amorphous InGaZnO4, O atom (neighbours Ga at 1.93 Å (which has 5 O), In at 2.16 Å (6 O), In at 2.20 Å (6 O)), defect-free, quenched sample 4, 1 eV broadening, energy scale calibrated to ZnO's measured peak by r2SCAN with a full core hole (remark: not checked against measurements; a learned potential made the glass) => σ_peak (O K-edge absorption, 1st of 3 peaks) 1.22 Mb, σ_peak (O K-edge, 2nd of 3 peaks) 0.68 Mb, O K-edge XANES peak cross-section (peak 3 of 3) 0.65 Mb